Formula	Case	Method	Remark	Quadrupole coupling C_Q of ¹⁷O [MHz]
amorphous InGaZnO4	O atom (bonded to 2 In and 1 Ga; 3.13 Å from the defect) at interstitial H (charge -1; as a hydroxyl; nearest metals Ga at 2.4 Å, Ga at 2.6 Å, Zn at 2.9 Å, In at 2.9 Å and Zn at 3.0 Å)	HSE06 on r²SCAN geometries	such values missed their lab check; a learned potential made the glass; it may ionize in a larger cell; metals trap two of the electrons, and in HSE06 such forms are almost never as stable as charge +1; includes a lasting rearrangement of the glass	4.96